First-principles data

RbScGaF₇ (Amm2), -1.2% strain applied along the [001] axis by r2SCAN → energy difference ΔE with respect to the unstrained lattice 0.776 meV/atom, uniaxial stress (+ tensile, − compressive) -1.166 GPa
Ba2Ag4CuGe3 (P-4m2), +1% biaxial strain in the (001) plane by PBEsol → energy difference ΔE with respect to the unstrained lattice 1.199 meV/atom, average in-plane stress (tensile positive) 0.891 GPa
NiPd₅Si₃ (I4̄m2), -1% strain applied along the [100] axis by SevenNet-l3i5 (machine-learned potential) → energy difference ΔE with respect to the unstrained lattice 0.566 meV/atom, uniaxial stress (+ tensile, − compressive) -1.169 GPa
ordered Cd₀.₆Zn₀.₄Te (Cm), (100)-plane biaxial strain: +0.8% by r2SCAN → energy difference ΔE with respect to the unstrained lattice 0.773 meV/atom, average in-plane stress (tensile positive) 0.560 GPa